Calculations on zinc blende gallium nitride (space group F4̄3m) with MACE-MPA-0 (machine-learned potential) yield a bulk modulus of 153 GPa. Measurements on GaN (hexagonal, P63mc) find a bulk modulus of 188 GPa. With PET-OMat-S (machine-learned potential), we obtain for trigonal Hg₂SSe (space group P3m1) a bulk modulus of 44 GPa. With GGA-PBEsol, we obtain for zinc blende indium antimonide (space group F4̄3m) a bulk modulus of 43 GPa. Experiment gives InSb (F-43m) a bulk modulus of 46.9 GPa. Calculations on tetragonal Sc₄AlN₅ (space group I4/mmm) with PET-OMAD-S (machine-learned potential) yield a bulk modulus of 199 GPa. With MACE-MPA-0 (machine-learned potential), we obtain for monoclinic Sn₅Ge₇ (space group C2) a bulk modulus of 39 GPa. Calculations on tetragonal HfTaC₂ (space group P4/mmm) with GGA-PBEsol yield a bulk modulus of 300 GPa. Calculations on beta-tin (space group I4₁/amd) with r²SCAN yield a bulk modulus of 55 GPa. When it is measured, the bulk modulus is 57 GPa (β (body-centered tetragonal)). Calculations on orthorhombic Fe₃PtPd₄Ni₄ (space group Pmm2) with MACE-MPA-0 (machine-learned potential) yield a bulk modulus of 188 GPa.